Calculated properties

Q: What does DFT (r2SCAN) give for YAl5 in No. 182?
A: The volume-normalized absorption cross section of a small nanosphere in water (400–700 nm) is 8.1 μm²/μm³ and the volume-normalized absorption cross section of a small nanosphere in water (700–1350 nm) is 2.2 μm²/μm³.

Q: What does hybrid DFT (HSE06) give for NiMnTaO6 in No. 102?
A: The computed Eg is 1.43 eV.

Task: estimate the DFT (r2SCAN) result for NiRh2 in No. 71.
Answer: mean Ni spin magnetic moment including the spin polarization it induces 0.75 μ_B and mean Rh spin magnetic moment including the spin polarization it induces 0.46 μ_B

Q: What does r2SCAN+rVV10 shifted to the HSE06 gap give for KZnScCl6 in No. 163?
A: The long-wavelength index of refraction is 1.73, the high-frequency dielectric constant ε∞ is 2.98, the RI at 589 nm is 1.76, the birefringence in the long-wavelength limit is 0.025, the birefringence (λ = 589 nm) is 0.029 and the Abbe no. is 35.

Q: What does DFT (r2SCAN) give for Sm2Cu3As3 in No. 62?
A: The volume is 18.7 A^3/atom.

Task: estimate the DFT (r2SCAN) result for PrCo2B2 in No. 139.
Answer: D(EF) 0.38 per eV per atom

Task: estimate the r2SCAN+U result for RbCuMn2Cl7 in I-4m2.
Answer: magnetization 0.40 T and DOS spin polarization at EF 100 %

Q: What does DFT (r2SCAN) give for Fe3IrP2 in No. 26?
A: The K0 is 222 GPa.

Q: What does DFT (r2SCAN) give for HfTa3V8 in P3m1?
A: The plasma frequency ωp is 2.42 eV, the square root of the mean-square Fermi velocity is 1.69 ×10⁵ m/s, the ρλ is 15.4 ×10⁻¹⁶ Ω m², the minimum unscreened plasma frequency is 2.33 eV, the maximum plasma frequency is 2.47 eV and the ρ × λ (best axis) is 14.5 ×10⁻¹⁶ Ω m².

Task: estimate the DFT (r2SCAN) result for Cu2Au6Zn in No. 136.
Answer: volume-normalized absorption cross section of a small nanosphere in water (400–700 nm) 29 μm²/μm³ and volume-normalized absorption cross section of a small nanosphere in water (700–1350 nm) 1.2 μm²/μm³

Task: estimate the r2SCAN+rVV10 shifted to the HSE06 gap result for CrC3N3H6S6 in No. 148.
Answer: ordinary refractive index at 589 nm 2.11 and refractive index along the c axis at 589 nm 2.13

Task: estimate the DFT (r2SCAN) result for Y3Sc7 in No. 12.
Answer: elastic shear modulus 28.6 GPa, elastic modulus (E) 71.6 GPa, Poisson's ratio 0.25, crystal density 3.47 g/cm^3, inverse volume compressibility 47.9 GPa and universal elastic anisotropy (AU) 1.1

Task: estimate the DFT (r2SCAN) result for BaTi(AsO4)2 in No. 147.
Answer: volume 14.4 A^3/atom

Q: What does hybrid DFT (HSE06) give for Rb3NaTiO4 in No. 14?
A: The computed Eg is 4.87 eV.

Q: What does DFT (r2SCAN) give for Sr2ThZrN4 in No. 10?
A: The NN Zr–N separation is 2.28 Å, the NN Th–N separation is 2.45 Å and the NN Sr–N separation is 2.65 Å.

Task: estimate the DFT (r2SCAN) result for Sc2MgAg in No. 123.
Answer: ε′(633 nm) -3.0 and imaginary part of the dielectric constant at a wavelength of 633 nm 14

Q: What does DFT (r2SCAN) give for Li2CrTiSe4 in No. 10?
A: The ρλ product along the least favorable axis is 512 ×10⁻¹⁶ Ω m² and the spin polarization of the current is 100 %.

Task: estimate the DFT (r2SCAN) result for AgMgF3 in No. 62.
Answer: me* 0.49 mₑ

Q: What does r2SCAN+U give for SrCo(SO4)2 in No. 148?
A: The magnetization is 0.25 T.

Q: What does r2SCAN+rVV10 give for Sn6SbTe3Se2 in No. 12?
A: The Se 4p partial density of states at the Fermi level per eV per Se atom is 0.20.

Q: What does DFT (r2SCAN) give for V4MnRu in No. 123?
A: The plasma frequency ωp is 3.64 eV, the square root of the mean-square Fermi velocity is 3.81 ×10⁵ m/s, the ρλ is 17.0 ×10⁻¹⁶ Ω m², the minimum unscreened plasma frequency is 2.40 eV, the maximum plasma frequency is 4.12 eV and the ρ × λ (best axis) is 13.0 ×10⁻¹⁶ Ω m².

Q: What does r2SCAN+rVV10 give for Ca8P5 in No. 38?
A: The ⟨q_Bader⟩(Ca) is 1.36 e and the ⟨q_Bader⟩(P) is -2.18 e.

Q: What does r2SCAN+rVV10 give for ZnInCl5 in No. 15?
A: The enthalpy of formation is -1.38 eV per atom.

Task: estimate the r2SCAN+rVV10 result for AgSb6Te10 in R-3m.
Answer: ε′(633 nm) 6.2 and imaginary part of the dielectric constant at a wavelength of 633 nm 50

Task: estimate the DFT (r2SCAN) result for Ta2VMo in No. 123.
Answer: density of states at the Fermi energy including spin-orbit interaction 0.97 per eV per atom

Q: What does DFT (r2SCAN) give for SrCu2Ga in No. 59?
A: The 3d orbital population per Cu atom (occupied states) is 9.8, the mean energy of the filled copper 3d states measured from the Fermi level is -3.15 eV, the 4s orbital population per Ga atom (occupied states) is 1.4, the mean energy of the filled gallium 4s states measured from the Fermi level is -6.58 eV, the 4p orbital population per Ga atom (occupied states) is 3.2 and the mean energy of the filled gallium 4p states measured from the Fermi level is -2.37 eV.

Task: estimate the r2SCAN+rVV10 result for Ba8Sb5Te in No. 82.
Answer: NN Ba–Sb separation 3.48 Å and NN Ba–Te separation 3.52 Å

Task: estimate the DFT (r2SCAN) result for Ti2Rh in No. 139.
Answer: ε2^inter(3 eV) 15 and ε2^inter(5 eV) 10

Task: estimate the r2SCAN+rVV10 result for Tl3Cr2NpSe6 in No. 12.
Answer: 6s orbital population per Tl atom (occupied states) 1.8, mean energy of the filled thallium 6s states measured from the Fermi level -5.48 eV, 6p orbital population per Tl atom (occupied states) 1.0, 3d orbital population per Cr atom (occupied states) 4.7, mean energy of the filled chromium 3d states measured from the Fermi level -2.65 eV and 6d orbital population per Np atom (occupied states) 2.1

Task: estimate the DFT (r2SCAN) result for RbCd2F5 in No. 71.
Answer: VB1–VB2 splitting 0.14 eV

Task: estimate the DFT (r2SCAN) result for YCo3Ge2 in No. 191.
Answer: stiffness coefficient c11 287 GPa, stiffness coefficient c12 72.8 GPa, stiffness coefficient c13 108 GPa, stiffness coefficient c33 357 GPa and stiffness coefficient c44 107 GPa

Q: What does r2SCAN+rVV10 give for Ba4OSe2S in No. 74?
A: The me* is 0.46 mₑ.